Calculated properties

Ti3N (P6322), (0001) surface, ending in half a plane of N over 3 Ti | r2SCAN | shift of the outer N atoms toward the vacuum, relative to the slab midplane: -0.29 Å
palladium gold selenide (PdAuSe4) (P2/m), (100) slab, terminated by Se over Se and PdAu | r2SCAN | shift of the outer Se atoms toward the vacuum, relative to the slab midplane: -0.03 Å
Sr2MnTeO6 (I4/m), (121) slab, terminated by a half layer of Te over SrO | r²SCAN+U | shift of the outer Te atoms toward the vacuum, relative to the slab midplane: 0.18 Å
C5H6O6U (P21/c), (011) slab, terminated by O over a half layer of O and H | r²SCAN+rVV10 | shift of the outer O atoms toward the vacuum, relative to the slab midplane: -0.10 Å
Mg4Ag3 intermetallic (I4/mmm), (001) slab, terminated by Mg over Ag | r2SCAN | shift of the outer Mg atoms toward the vacuum, relative to the slab midplane: -0.07 Å
cryolite-type sodium hexafluorogallate, (10-1) slab, terminated by F over F | r2SCAN | shift of the outer F atoms toward the vacuum, relative to the slab midplane: -0.21 Å
magnesium bromide (P-3m1), (10-10) slab, terminated by Br over Mg | r²SCAN+rVV10 | shift of the outer Br atoms toward the vacuum, relative to the slab midplane: 0.22 Å
iron cobalt arsenide (FeCoAs) (P-62m), (10-10) slab, terminated by Fe over As | r2SCAN | shift of the outer Fe atoms toward the vacuum, relative to the slab midplane: -0.32 Å
MgHf2Zn3 intermetallic (P4/mmm), (101) slab, terminated by HfZn over MgZn | r2SCAN | shift of the outer Hf atoms toward the vacuum, relative to the slab midplane: -0.17 Å | shift of the outer Zn atoms toward the vacuum, relative to the slab midplane: -0.03 Å
lead tin telluride (PbSnTe2) (R-3m), (0001) slab, terminated by a half layer of Pb over Te | r²SCAN+rVV10 | shift of the outer Pb atoms toward the vacuum, relative to the slab midplane: -0.40 Å
Ca3Cu2Zn2As4 (P-3m1), (0001) surface, ending in Zn over As | r2SCAN | shift of the outer Zn atoms toward the vacuum, relative to the slab midplane: -0.26 Å
MnHfO3 (R-3), (0001) surface, ending in Mn over 3 O | r²SCAN+U | shift of the outer Mn atoms toward the vacuum, relative to the slab midplane: -0.51 Å